Calculated properties

Formula & Space group & System & Functional & Result & lab value \\
\hline
rhombohedral Li5NCl2 & #166 & (11-20) surface plane, 7.2 Å thick film & HSE06 & electron affinity (EA) 1.61 eV & - \\
α-Ta2C & P-3m1 & (11-20) surface, 7.7 Å film & PBE & vacuum work function 3.59 eV & - \\
ScInGaAlO6 & R3 & - & SevenNet-l3i5 (machine-learned potential) & elastic constant C44 76.70 GPa; highest phonon frequency at q = 0 for the cell used in the calculation 653.9 cm^-1; mixing energy relative to ScIn2AlO6 and ScGa2AlO6 in the R3 structure 22.41 meV atom⁻¹; ν (Hill average) 0.305; longitudinal wave velocity of the polycrystalline aggregate 7.404 km/s; aggregate shear-wave velocity V_S 3.919 km/s & - \\
D022-TiGa3 & - & (100) surface plane, 7.5 Å thick film & PBEsol & theoretical bandgap 0.00 eV & bulk TiGa3 (tetragonal, I4/mmm): band gap = 0 eV (a metal, no gap) \\
boron subarsenide (B6As) & - & - & PBE+D3 & theoretical largest energy gap near the Fermi level 2.640 eV; theoretical E_gap (HOMO-LUMO) 2.640 eV & band gap = 3.47 eV \\
TiPd3Si3Ge & Pm & - & PET-OMAD-S (machine-learned potential) & volume 14.9 Å3/atom & - \\
orthorhombic TiWSi4 & #22 & titanium-site zirconium (Zr_Ti), 1 out of 6 & PBEsol & DOS near E_F (about ±0.4 eV) 0.344 states/eV per atom & - \\
HgZn4As3 & P4/mmm & neutral Hg interstitial, 32-atom cell & r2SCAN+rVV10 & DOS near E_F (about ±0.4 eV) 0.236 states/eV per atom & - \\
monoclinic Sc2InCu3O6 & #12 & - & PBEsol & m_e* 0.73 m_0 & - \\
hexagonal W2MoN3 & #187 & neutral antisite tungsten on the molybdenum sublattice (W_Mo), simulation box of 24 atoms & PBEsol & average outward displacement of the defect's nearest neighbors -0.016 Å; largest atomic shift in the host crystal 0.098 Å & - \\
hexagonal MnCo & #187 & - & WC & DOS near E_F (about ±0.2 eV) 1.291 states/eV per atom; average v_F 3.166 10⁵ m/s & - \\
orthorhombic MgSiN2 & - & (010) surface plane, 16.2 Å thick film & PBE & electron affinity (EA) 2.47 eV & - \\